Calculated properties

[r2SCAN+rVV10] Si₀.₆₉Y₀.₁₂Ca₀.₁Na₀.₀₉Ox glass (remark: a learned potential made the glass): material density = 2.788 g/cm³, modulus of elasticity = 69.0 GPa, avg. CN of cations = 4.62, mean bond length ⟨d⟩ = 1.926 angstrom, formation energy per atom = -3.10 eV atom⁻¹
[r2SCAN+rVV10] Hf₀.₇₁Al₀.₂₁Zr₀.₀₈Ox glass (remark: a learned potential made the glass): material density = 8.077 g/cm³, modulus of elasticity = 146 GPa, avg. CN of cations = 6.04, mean bond length ⟨d⟩ = 2.059 angstrom, formation energy per atom = -3.61 eV atom⁻¹
[r2SCAN+rVV10] Ta₀.₈₂Te₀.₁₈Ox glass (remark: a learned potential made the glass): material density = 7.192 g/cm³, modulus of elasticity = 85.6 GPa, avg. CN of cations = 5.37, mean bond length ⟨d⟩ = 1.956 angstrom, formation energy per atom = -2.72 eV atom⁻¹
[r2SCAN+rVV10] As₀.₄₉Se₀.₂₈S₀.₂₃ glass (remark: a learned potential made the glass): material density = 3.949 g/cm³, modulus of elasticity = 16.2 GPa, average number of nearest neighbors per atom = 2.49, mean bond length ⟨d⟩ = 2.384 angstrom, formation energy per atom = -0.0264 eV atom⁻¹
[r2SCAN+rVV10] Zr₀.₆₆Al₀.₃₄Ox glass (remark: a learned potential made the glass): material density = 4.941 g/cm³, modulus of elasticity = 142 GPa, avg. CN of cations = 5.95, mean bond length ⟨d⟩ = 2.050 angstrom, formation energy per atom = -3.52 eV atom⁻¹
[r2SCAN+rVV10] amorphous Sb27As17Ge12Se44 (remark: a learned potential made the glass): material density = 4.997 g/cm³, modulus of elasticity = 21.2 GPa, average number of nearest neighbors per atom = 2.72, mean bond length ⟨d⟩ = 2.567 angstrom, formation energy per atom = -0.0973 eV atom⁻¹
[r2SCAN+rVV10] silicon yttrium oxynitride glass (Si₀.₇₆Y₀.₂₄O₀.₆₈₁N₀.₇₉₉) (remark: a learned potential made the glass): material density = 3.512 g/cm³, modulus of elasticity = 143 GPa, avg. CN of cations = 4.56, mean bond length ⟨d⟩ = 1.929 angstrom, formation energy per atom = -2.11 eV atom⁻¹
[r2SCAN+rVV10] amorphous Si49Al26B25 oxide (remark: a learned potential made the glass): material density = 2.281 g/cm³, modulus of elasticity = 61.8 GPa, avg. CN of cations = 3.79, mean bond length ⟨d⟩ = 1.610 angstrom, formation energy per atom = -2.89 eV atom⁻¹
[r2SCAN+rVV10] Hf₀.₇₁Al₀.₂₄Y₀.₀₅Ox glass (remark: a learned potential made the glass): material density = 8.222 g/cm³, modulus of elasticity = 159 GPa, avg. CN of cations = 6.06, mean bond length ⟨d⟩ = 2.061 angstrom, formation energy per atom = -3.64 eV atom⁻¹
[r2SCAN+rVV10] In₀.₆W₀.₂Ga₀.₁₁Al₀.₀₉Ox glass (remark: a learned potential made the glass): material density = 6.560 g/cm³, modulus of elasticity = 94.0 GPa, avg. CN of cations = 5.32, mean bond length ⟨d⟩ = 2.039 angstrom, formation energy per atom = -2.06 eV atom⁻¹
[r2SCAN+rVV10] BAlOx glass (B:Al = 60:40) (remark: a learned potential made the glass): material density = 2.398 g/cm³, modulus of elasticity = 65.0 GPa, avg. CN of cations = 3.65, mean bond length ⟨d⟩ = 1.588 angstrom, formation energy per atom = -2.77 eV atom⁻¹
[a learned potential] Al₀.₅La₀.₄Si₀.₁Ox glass: mass density ρm = 4.413 g/cm³, number density n = 70.12 atoms/nm³, cation coordination number (average) = 5.295
[r2SCAN+rVV10] Sn₀.₆₉Zn₀.₂₅Ga₀.₀₆Ox glass (remark: a learned potential made the glass): material density = 6.437 g/cm³, modulus of elasticity = 124 GPa, avg. CN of cations = 5.50, mean bond length ⟨d⟩ = 2.048 angstrom, formation energy per atom = -1.74 eV atom⁻¹
[r2SCAN+rVV10] amorphous Ag18Se69S13 (remark: a learned potential made the glass): material density = 5.053 g/cm³, modulus of elasticity = 21.9 GPa, average number of nearest neighbors per atom = 2.96, mean bond length ⟨d⟩ = 2.511 angstrom, formation energy per atom = 0.0833 eV atom⁻¹
[r2SCAN+rVV10] amorphous Y50Hf30Al20 oxide (remark: a learned potential made the glass): material density = 6.347 g/cm³, modulus of elasticity = 129 GPa, avg. CN of cations = 6.09, mean bond length ⟨d⟩ = 2.176 angstrom, formation energy per atom = -3.71 eV atom⁻¹
[r2SCAN+rVV10] Ge₀.₃₆Se₀.₂₅As₀.₂₁S₀.₁₈ glass (remark: a learned potential made the glass): material density = 4.318 g/cm³, modulus of elasticity = 30.6 GPa, average number of nearest neighbors per atom = 2.90, mean bond length ⟨d⟩ = 2.403 angstrom, formation energy per atom = -0.101 eV atom⁻¹